{"compound": "diffusion of the pair of substitutional Si and a vacancy on Ni sites along the Σ9 (221)[1-10] symmetric tilt grain boundary in CsCl-type NiAl", "method": "DFT-r2SCAN", "remark": "not checked against measurements; the defect's lowest form includes an antisite, and might come apart", "segregation energy from the same defect in bulk NiAl (negative if bound) [eV]": -1.78}